Simulation summary

Q: What does r²SCAN with HSE06 band edges give for Sb<sub>Zn</sub> in ordered Mg<sub>0.125</sub>Zn<sub>0.875</sub>Se (space group F-43m) (ordered-alloy cell, site 4b, Se coordination number 4, mean interatomic distance to these Se atoms 2.47 Å)?
A: The most positive stable charge state is 2 e.

Q: What does HSE06 give for Co<sub>i</sub> in ordered Hf<sub>0.5</sub>Zr<sub>0.5</sub>O<sub>2</sub> (space group P-1) (ordered phase of the alloy) (remark: a lower state may be missing; this method missed its lab check)?
A: The most positive stable charge state is 3 e and the lowest charge state that is stable is -1 e.

Task: estimate the DD-RSH-CAM result for Sc<sub>Ti</sub> in anatase (TiO<sub>2</sub>) (remark: a further charge may be stable; this method missed its lab check).
Answer: most positive stable charge state 2 e

Task: estimate the DD-RSH-CAM result for Au<sub>Ti</sub> in tetragonal PbTiO<sub>3</sub> (space group P4mm) (remark: a charge may not be stable).
Answer: most positive stable charge state 1 e

Q: What does r²SCAN+rVV10 with HSE06 band edges give for Ba<sub>Bi</sub> in rhombohedral Bi<sub>2</sub>Se<sub>3</sub> (remark: this method missed its lab check)?
A: The most positive stable charge state is 0.00 e and the lowest charge state that is stable is -1 e.

Task: estimate the r²SCAN with HSE06 band edges result for Fe on Li's site in ferroelectric LiTaO3 (space group R3c) (remark: a further charge may be stable; this method missed its lab check).
Answer: most positive stable charge state 4 e and lowest charge state that is stable -1 e

Q: What does r²SCAN with HSE06 band edges give for Si-site vanadium in zircon (ZrSiO<sub>4</sub>) (remark: a further charge may be stable; this method missed its lab check)?
A: The most positive stable charge state is 1 e.

Q: What does DD-RSH-CAM give for Fe<sub>i</sub> in ordered Mg<sub>0.5</sub>Zn<sub>0.5</sub>Se (space group P-4m2) (ordered phase of the alloy) (remark: a lower state may be missing; a further charge may be stable; this method missed its lab check)?
A: The most positive stable charge state is 2 e and the lowest charge state that is stable is 0.00 e.